Computed values

HSE06 run on Cu3AgCl4 (space group I-42m), +1.6% biaxial strain in the (001) plane finished: computed band gap = 2.2 eV
sX-LDA run on PdAl (space group Pm-3m, #221), in the PdCu lattice finished: computed band gap = 0.0 eV
HSE06 run on B5N3P2 (space group Cm, #8) (remark: doubtful) finished: computed band gap = 0.4 eV
r²SCANh run on CaIn2P2 (space group R-3m, #166) finished: computed band gap = 1.2 eV
HSE06 run on Mg2Y3Lu (space group P4/mmm, #123) finished: computed band gap = 0.0 eV
HSE06 run on GaBNP (space group Pmc2_1, #26) finished: computed band gap = 1.4 eV
SG4 run on BaCdIn3 (space group I-4m2, #119), +1% uniaxial strain parallel to [100] finished: computed band gap = 0.0 eV
HSE06 run on Ba2Hg3Ga (space group Pmm2) finished: computed band gap = 0.0 eV